Calculated properties

## HgCd2Se3 (space group Cc), neutral Cd vacancy, site 4a at 0.5 0.08 0.5, Cd-rich
r2SCAN+rVV10 results
Δμ_tot: 0.0 μ_B

## thortveitite-type Y2Si2O7, neutral Si vacancy defect (VSi), Si-rich limit
r²SCAN results
Δμ_tot: 0.0 μ_B

## Sr2GeO4 (space group P2_1/c), neutral Ge vacancy defect (VGe), Ge-rich limit
r²SCAN results
Δμ_tot: 0.0 μ_B